Simulation summary

| Formula | System | Functional | Remark | ΔE relative to wurtzite [meV per formula unit] |
|---|---|---|---|---|
| B3-type AlN with B at 25% cation-site occupancy | zero external stress, random alloy modelled by one Al36B12N48 SQS | GGA-PBEsol | not checked against measurements | 64.3 |